Computed values

Calculations on a nearest-neighbor Zr_Hf–N_i pair in monoclinic HfO2 (#14) (charge +3, C1 symmetry, local vibrational mode: the 2nd highest of 2) with r2SCAN (remark: the structure may be metastable in r2SCAN; may lie within the host's longitudinal optical band) yield a proportion of the vibrational mode's kinetic energy localised on the nitrogen of the defect of 0.45, a modal KE fraction (O neighbour, 1.39 Å from defect N) of 0.20, a mode KE fraction on one nearby O of 0.07, a modal KE fraction (O neighbour, 1.44 Å from defect N) of 0.05 and a modal KE fraction (O neighbour, 1.43 Å from defect N) of 0.03.
With r2SCAN, we obtain for a nearest-neighbor Se_Si–O_i pair in c-Si (charge +1, Cs symmetry, local vibrational mode: the highest of 2, an asymmetric Si-O-Si stretch) a proportion of the vibrational mode's kinetic energy localised on the oxygen of the defect of 0.80, a fraction of the mode's kinetic energy on a Si atom 1.60 Å from the defect's O atom of 0.13, a fraction of the mode's kinetic energy on a Si atom 1.64 Å from the defect's O atom of 0.07 and an angle between ⟨111⟩ and the displacement of the defect O atom of 3 deg.